Simulation summary

InGaZnO₄ (amorphous), O atom (bonded to 3 Ga; to 1 In and 2 Ga without the defect; 3.70 Å from the defect) at an O vacancy holding one H (charge -1; as H on metal; the missing O was bonded to 3 In and 1 Ga; nearest metals Ga at 1.5 Å, Zn at 1.9 Å, Ga at 2.2 Å, Zn at 3.2 Å and Ga at 3.3 Å) | LAK on r2SCAN geometries (remark: such values missed their lab check; a learned potential made the glass; metals trap two of the electrons, and in HSE06 such forms are almost never as stable as charge +1) | quadrupole coupling C_Q of ¹⁷O 4.30 MHz